PET-MAD-S 1.6 (machine-learned potential) gives RhYC2 (Amm2, No. 38) (+2% [010] uniaxial strain, lateral dimensions fixed) a lowest optical phonon at the zone centre (negative if imaginary) of 159.3 cm⁻¹.